Calculated properties

an optimally tuned hybrid with spin-orbit coupling run on In2S3SeZn [P2/m] finished: theoretical band gap = 2.7 eV